DFT results

## monoclinic hafnia, complex formed by a Sc-for-Hf substitution and H in an interstitial position (Sc$_{\mathrm{Hf}}$–H$_{\mathrm{i}}$), defect charge of 0
r2SCAN results
remark: such values missed their lab check, which had only other elements; the frozen core may make Hf's shifts 10 to 20% too large
initial-state Hf 4f core-level shift ΔE$_{B}$ with respect to the perfect crystal for the atom at 2.9 Å from the defect centre: 0.09 eV
initial-state Hf 4f BE shift vs. pristine bulk (one atom at 3.3 Å from the defect center, lower-valued of 2 distinct environments there): -0.04 eV
initial-state Hf 4f core-level shift (CLS, binding-energy scale) from pristine bulk for one atom in the shell 3.3 Å from the defect center, higher in value of the shell's 2 site classes: 0.23 eV